DFT-r2SCAN run on the (22-45) twin boundary in WC-type TaN (remark: not checked against measurements; a lower structure may exist; the cut leaves faces that lie above the crystal's plain ones) finished: work of separation = 3.68 J/m²
DFT-r2SCAN run on Σ75 (7-51)[11-2] symmetric tilt grain boundary in fcc Cu (remark: not checked against measurements) finished: work of separation = 3.10 J/m²
DFT-PBEsol run on the fcc Al(111) / 14.5 O atoms per nm² / fcc Al(111) junction, listed from the bottom up, close-packed rows parallel, the two leads twinned (remark: the same calculation in r2SCAN missed its lab check; an idealized interface; the parted faces rebuild) finished: work of separation (at the weakest cut) = 0.60 J/m²
DFT-r2SCAN run on Σ49 (9-14)[11-2] symmetric tilt grain boundary in bcc Mo (remark: not checked against measurements) finished: work of separation = 4.39 J/m²
DFT-r2SCAN run on the (10-14)[1-210] symmetric tilt grain boundary in hcp Ti (remark: not checked against measurements; r2SCAN puts another bulk phase lower; the work of separation may be too high; may not be converged; may depend on the cell's size) finished: work of separation = 3.54 J/m²
DFT-r2SCAN run on CsCl-type NiAl(110) / N (12.1 atoms/nm²) / CsCl-type NiAl(110) stack, listed in order from bottom to top, close-packed rows aligned in plane (remark: this method missed its lab check; an idealized interface; the parted faces rebuild; it has moments that may be an artifact; a lower structure may exist) finished: work of separation (at the weakest cut) = 2.40 J/m²
DFT-r2SCAN run on Σ9 (552)/(-1-12)[1-10] asymmetric tilt grain boundary in CsCl-type RhAl (remark: not checked against measurements) finished: work of separation = 2.92 J/m²
DFT-r2SCAN run on Σ = 11 (995)/(-3 -3 13) asymmetrical tilt boundary about the [1-10] axis in f.c.c. iridium (remark: not checked against measurements) finished: work of separation = 4.74 J/m²
DFT-r2SCAN run on the Σ19 (331)[1-10] symmetric tilt grain boundary in bcc Nb (remark: not checked against measurements; the work of separation may be too high; may not be converged; may depend on the cell's size) finished: work of separation = 3.72 J/m²
DFT-r2SCAN run on the Σ13 (52-70)[0001] symmetric tilt grain boundary in hcp Ru (remark: not checked against measurements) finished: work of separation = 5.01 J/m²
DFT-PBEsol run on Σ5 (210)[001] symmetric tilt grain boundary in diamond-cubic C (remark: not checked against measurements) finished: work of separation = 9.48 J/m²
RPBE run on the C54 TiSi2(001) / 3.4 O atoms per nm² / C54 TiSi2(001) junction, listed from the bottom up, close-packed rows parallel, with a the shortest axis and c the longest (remark: the same calculation in r2SCAN missed its lab check; an idealized interface; the parted faces rebuild) finished: work of separation (at the weakest cut) = 1.98 J/m²